Calculated properties

- Si_C near the interface of SiO2 on polar 4H-SiC faces, structure model 3, 3.8 Å deep in 4H-SiC from interface 1, SiO2 on the (0001) Si face, 4-fold Si-coordinated site: HISS (remark: one site in one model; shallow levels aren't counted) stable charge state at the VBM of 4H-SiC 1 e, q(EF = EC), 4H-SiC 0.00 e
- Si_C near the 4H-SiC(0001)/Al2O3 interface, 4H-SiC (000-1) (C face) against Al2O3, interface 2, 0.5 Å deep on the 4H-SiC side, O_1Si_3 site: r²SCAN (remark: one site in one model; shallow levels aren't counted; involves a charge that breaks a bond of the interface's own) stable charge state at the VBM of 4H-SiC 1 e, q(EF = EC), 4H-SiC -2 e